Within r²SCAN, the (10-11) surface plane of skutterudite Co2Ge3S3 [R-3] (top layer Ge2S2, then GeS2 and, on the other side, top layer GeS2, then Ge, pattern: 1 of 2 that end so) is found to have an average surface energy of the two slab faces of 1.04 J/m^2 and a mean tensile surface stress averaged over in-plane directions of 0.1 N/m.

Within r2SCAN+rVV10, the (001) surface plane of AsBi3Te3 [P21/m] (top layer BiAsTe, then Bi) is found to have a surface energy σ of 0.33 J/m^2.